[PBEsol ΔSCF on r²SCAN+rVV10 geometries] (101) surface of α-cristobalite SiO₂ with a single-silanol density of 4.9 nm⁻², N atom (in C6H18HfN3OZn; bonded to 2 C and Hf; one of 2 alike) of the adsorbed product of the step Zn-O-H* + Hf(NMe2)4 → Zn-O-Hf(NMe2)3* + HNMe2 (earlier: ZnMe2 binds at O-H and loses Me as CH4, then H2O replaces the grafted group's Me with OH, releasing CH4), coverage 0.61 per nm² (remark: not checked against measurements; the product may have lower forms): shift of the nitrogen 1s binding energy from that of nitrogen bonded to 2 C and one Hf in tetrakis(dimethylamino)hafnium vapour = 0.66 eV
[PBE0-D3(BJ)] gas-phase reaction ZnH(SiH3) → ZnH + SiH3: reaction enthalpy for bond cleavage at 298 K = 278.5 kJ mol⁻¹, entropy of reaction at 298 K and 1 bar = 145 J/(mol K)
[r²SCAN + T-matrix and Boltzmann transport] 3C-CSi, C-site Hf (Hf_{C}), neutral, Hf relaxed off the site, like an interstitial beside a vacancy, 1e20 defects/cm³ (remark: this method missed its lab check): ⟨τ_ph-def⁻¹⟩ at 2 THz (mass difference only) = 3.7 ns⁻¹, ⟨τ_ph-def⁻¹⟩ at 3 THz (mass difference only) = 44 ns⁻¹, ⟨τ_ph-def⁻¹⟩ at 4 THz (mass difference only) = 650 ns⁻¹, ⟨τ_ph-def⁻¹⟩ at 6 THz (mass difference only) = 150 ns⁻¹, ⟨τ_ph-def⁻¹⟩ at 8 THz (mass difference only) = 67 ns⁻¹, ⟨τ_ph-def⁻¹⟩ at 12 THz (mass difference only) = 78 ns⁻¹
[transition-state theory on optB88-vdW//r²SCAN+rVV10] clean (100) surface of TiN, reaction Ru(dmbd)(CO)3 → Ru(dmbd)(CO)2* + CO* (Ru(dmbd)(CO)3 = tricarbonyl(2,3-dimethylbutadiene)ruthenium) at a full inhibitor layer of butanethiol (bound by BuSH → C4H9S* + ½ H2; 5.6 per nm²), 1.78 nm² cell, gas at 10 Pa (remark: not checked against measurements; from a constrained structure, not a true saddle; its electronic state is in doubt; the final products' energy is unknown; the inhibitors move aside, over an unknown barrier; the reference layer relaxed to a lower form; with estimated vibrations): log10 of the net rate per site in s⁻¹ at 150 °C, ignoring competing reactions = -70.0, log10 of the net rate per site in s⁻¹ at 250 °C, ignoring competing reactions = -57.1, log10 of the net rate per site in s⁻¹ at 350 °C, ignoring competing reactions = -48.4
[PBEsol on HSE06 geometries] C [Fd-3m], Cl on C's site, charge +1, spin 1, about C2v symmetry, nucleus: Cl with 4 C at 1.69 to 2.03 Å, part of the defect, 2.03 Å from the atom with the most spin (remark: the sign means little, as η is near 1): ³⁵Cl NQCC = 51.2 MHz
[ωB97M-V//r²SCAN+rVV10] Si(111) covered by 1 ML H (one per top Si atom), etch step (*Si)GeHF2 → *SiH + GeF2(g) (GeF2 leaving), 1.15 nm² cell (remark: r2SCAN+rVV10 missed its lab check on desorption): overall reaction energy to the desorbed products = 0.56 eV, E_des(product) = 0.26 eV
[RPBE + harmonic transition-state theory on rescaled rev-vdW-DF2 geometries and vibrations] inward migration of B at the Al₃Ta(110) surface with Al termination, 1.4 B atoms/nm², from its most stable site on the surface to that up to 2.15 Å deep (remark: not checked against measurements; a lower route may have been missed; the saddle leads to a state with a displaced host atom): base-10 logarithm of the rate constant in s⁻¹ at 200 °C = 7.6, base-10 logarithm of the rate constant in s⁻¹ at 300 °C = 8.5, base-10 logarithm of the rate constant in s⁻¹ at 400 °C = 9.2
[CCSD(T)//PBE0-D3(BJ)] gas-phase reaction In(acnac) → In + acnac, acnac: 4-methylamino-3-penten-2-onato (remark: not checked against measurements; spin-orbit coupling is treated only roughly): reaction enthalpy for bond cleavage at 298 K = 345.5 kJ mol⁻¹
[r²SCAN+rVV10//rev-vdW-DF2] H-transfer step from adsorbed NH₂ to the Ir(211) surface, NH₂* → NH* + H* (remark: the same calculation in rev-vdW-DF2 missed its lab check): E_TS − E_IS, with the adsorbed reactant as initial state = 1.41 eV
[r²SCAN+rVV10] a-Al₂O₃ slab with 7.2 surface OH per nm², reaction O-H* + SiMe2Cl2 → O-SiMe2Cl* + HCl (SiMe2Cl2 = dichlorodimethylsilane), 1.11 nm² cell (remark: one patch of a glass that a learned potential made; the slab has a lower form): r(Si–O) for the bond formed, product structure = 1.59 Å
[r²SCAN] calcium fluoride CaF₂ [Fm3̄m], migration of the As interstitial, path: the lowest for long-range travel within one plane, charge -1 (remark: a rival form or path lies close; not checked against measurements): E_m(ΔV/V_0 = -1.5%, hydrostatic strain) = 0.119 eV, lowest migration barrier over all orientations under -2% biaxial strain in the (001) plane = 0.106 eV, migration energy at -1% strain under uniaxial stress along [110], most favorable orientation = 0.133 eV
[LAK on r²SCAN geometries] amorphous InGaZnO₄ with a low mass density of 5.53 g cm⁻³, Ga atom (bonded to 4 O at 1.84 to 1.92 Å), defect-free, quenched sample 7 (remark: such values missed their lab check; a learned potential made the glass; the sign means little, as η is near 1): C_Q (e²qQ/h) of ⁷¹Ga = 12.1 MHz
[r²SCAN + Landauer transport] Σ17 (530)[001] symmetric tilt grain boundary in C11b MoSi2 (remark: this method missed its lab check on pure metals' clean boundaries; sensitive to the cell, as the crystal has few channels): AR = 10.6 fΩ m², mean probability of electron backscattering at the interface = 54.5 %, area-normalized Landauer conductance = 0.05122 ×10¹⁵ S/m²
[RPBE//rev-vdW-DF2] Mo((CH3)3CN)2Cl2 adsorbed on Mo(110) precovered with 6.8 N per nm², 1.75 nm² cell (remark: the same calculation in rev-vdW-DF2 missed its lab check on clean surfaces; the surface itself rearranges; the layer rearranges into a higher form than its reference, and a lower one may exist; it may split as it lands): adsorbate binding energy (negative = attractive) = 0.24 eV
[one-shot HSE06 on r²SCAN+rVV10 orbitals and geometries] free-standing (1̄11) slab of monoclinic (P21/c) HfO₂ with 6 cation layers, bare, doped with 1 Al for Hf and 1 interstitial H per 44 Å² cell, dopants in the second cation layer (remark: not checked against measurements): solution energy E_sol of Al from corundum and H₂O, with release of monoclinic HfO₂ = 0.972 eV per Al
[r²SCAN] calcium-doped tetragonal Hf₀.₅Zr₀.₅O₂ (P42/nmc), 3.12% of cation sites, with O vacancies on 1.56% (compensating) plus 1.56% (uncompensated) of O sites, stress-free, one quasi-random Zr16Hf15CaO62 cell (remark: not checked against measurements): min(a_pc, b_pc, c_pc) = 5.084 Å, pseudocubic lattice parameter b_pc, with a_pc ≤ b_pc ≤ c_pc = 5.088 Å, longest pseudocubic axis = 5.197 Å
[HSE06//r²SCAN+rVV10] amorphous HfO₂ surface with an initial OH density of 6.7 nm⁻², after uptake of 6.7 HF nm⁻², removal of one surface atom as H2O(g), 1.20 nm² cell (remark: not checked against measurements; a rebuilt layer, which a real surface needn't reach; an upper bound; one patch of a glass that a learned potential made): removal energy at the easiest site found, with any ligands taken from the surface = 0.68 eV
[RPBE//r²SCAN+rVV10] bare Co(0001), reaction MoF6 → MoF5* + F* (dissociative adsorption), 0.84 nm² cell (remark: r2SCAN+rVV10 missed its lab check on barriers; a higher saddle may lie on the way; the saddle covers only a later part of the step): activation energy from the start of the reaction path = -0.11 eV, energy of the transition state above the separated reactants = 0.56 eV, reverse reaction barrier = 0.25 eV, overall energy barrier (largest rise from any state to a later one) = 0.96 eV
[B2GP-PLYP-D3(BJ)//ωB97X-D3(BJ)] gaseous ZrF⁻, triplet, anion of: zirconium monofluoride (remark: the singlet is spin-contaminated, so the true gap is probably about twice this; spin-contaminated): E(singlet) − E(triplet) = 0.23 eV
[optB88-vdW//r²SCAN+rVV10] Si₀.₅Ge₀.₅(100)-(2×1) with the dangling bond of each dimer atom saturated by one H, reaction Ge-H* + BCl3 → Ge-Cl* + BHCl2, 1.22 nm² cell (remark: r2SCAN+rVV10 missed its lab check on barriers; one random arrangement of the alloy): activation barrier from the adsorbed state = 0.37 eV, saddle-point energy relative to the isolated reactants = -0.01 eV
[harmonic transition-state theory on RPBE//rev-vdW-DF2] CHCCHCCHCO* dissociation into CHCCHCCH* and CO* on Ru(0001): log10 k_f(200 °C) in s⁻¹ = 6.4, log10 k_f(300 °C) in s⁻¹ = 7.6, log10 k_f(400 °C) in s⁻¹ = 8.6, log10 of the reverse rate constant in s⁻¹ at 300 °C, per site at unit coverages = 1.0
[r²SCAN-D4//ωB97X-D3(BJ)] the gas-phase dissociative electron attachment e⁻ + CI3 → CI2⁻ + I (remark: not checked against measurements): thermochemical threshold E_th(0 K) = -0.40 eV
[PBEsol ΔSCF on r²SCAN+rVV10 geometries] bare NiAl (110) substrate, N atom (bonded to O and Co, and to Ni and Al of the surface) of intact adsorbed Co(CO)3(NO), coverage 1.08 per nm² (remark: its lab check passed, but had no case like this): BE(N 1s) relative to the Fermi edge with single-line experimental calibration = 398.50 eV
[rev-vdW-DF2] HNMe2-adsorbed clean W(110) slab, coverage 0.88 per nm², intact: d_min(N_ads-W_surf) = 2.32 Å
[scalar-relativistic MP2] neutral Ga atom interacting with a neutral Kr atom in vacuum, lowest electronic state found, relative to the separate atoms (remark: not checked against measurements): V(r = 1.4 Å) = 27.18 eV, V(r = 1.5 Å) = 18.80 eV, V(r = 1.6 Å) = 13.11 eV, V(r = 1.8 Å) = 6.543 eV, V(r = 2 Å) = 3.368 eV, V(r = 2.2 Å) = 1.756 eV
[r²SCAN] amorphous ternary oxide containing indium and gallium in a mole ratio of 1 to 5, O atom (bonded to 1 In and 2 Ga; 3.36 Å from the defect) at interstitial H (charge +1; as a hydroxyl; nearest metals Ga at 2.3 Å, Ga at 2.4 Å, Ga at 2.5 Å, In at 3.1 Å and In at 3.2 Å) (remark: such values missed their lab check; a learned potential made the glass): ¹⁷O NMR quadrupolar coupling parameter C_Q = 5.31 MHz, EFG asymmetry parameter η = 0.59
[harmonic transition-state theory on rev-vdW-DF2] cleavage of fluorine from surface-bound SiFI₃, with SiI₃ and F both staying adsorbed, on NiSi₂(111) terminated by silicon (remark: this method missed its lab check on barriers; the path may rise further; only an estimate, as no saddle converged): log10 k_f(200 °C) in s⁻¹ = 9.1, log10 k_f(300 °C) in s⁻¹ = 9.7, log10 k_f(400 °C) in s⁻¹ = 10.1, log10 of the reverse rate constant in s⁻¹ at 300 °C, per site at unit coverages = -0.1, log10 of the reactive sticking coefficient at 300 °C = -2.2
[RPBE//rev-vdW-DF2] reaction of adsorbed cyclo[C(CH)CHCHCHCH] with adsorbed O to adsorbed cyclo[C(C)CHCHCHCH] and OH on Rh(111) (remark: not checked against measurements): reaction energy with each species adsorbed separately = 0.34 eV
[r²SCAN+rVV10] one W atom on free-standing pristine monolayer 1H-MoS2 (remark: this method missed its lab check; a lower state that displaces an atom of the sheet isn't counted): binding energy at the global-minimum site with respect to the free atom, positive if bound = 3.47 eV, energy relative to bulk W at its deepest site = 4.89 eV
[r²SCAN] an extra Cu atom in amorphous ZnSnO3, charge -1, mean over cells' lowest sites (remark: a learned potential made the glass; charge or spin leaves the guest in some cells): atoms-in-molecules (AIM) charge on Cu = 0.66 e, M_tot = 0 μB
[PBE0-D3(BJ)//ωB97X-D3(BJ)] the gas-phase dissociative electron attachment e⁻ + SiClBr2I → SiBr2I + Cl⁻ (remark: not checked against measurements): thermochemical threshold E_th(0 K) = 0.79 eV
[r²SCAN ΔSCF on r²SCAN+rVV10 geometries] gaseous arsenic trichloride (AsCl3), As atom (bonded to 3 Cl), isolated molecule (remark: its lab check passed, but lacked some of these elements; its calibration, in a metal, may not carry over): arsenic 3d5/2 ionisation energy referred to the vacuum level and calibrated against one measured line = 51.48 eV